First-principles data

## dimerized Si(100) (2×1) with one Si-H bond on every dimer atom vs. a-SiO₂ with [OH] = 4.1 nm⁻², initial uptake of MoCl5 after the inhibitor (dimethylamino)trimethylsilane (100 Pa; a full layer wherever it stays), precursor partial pressure 10 Pa
transition-state theory on r2SCAN+rVV10 (no better than guessing on published processes) results
remark: this method missed its lab check on sticking probabilities; first steps on ideal surfaces, not a film's selectivity; one patch of a glass that a learned potential made; the slab has a lower form; this approach missed its lab check on selectivity
log10 of the uptake rate on H-terminated Si over that on SiO2 (250 °C): 11.3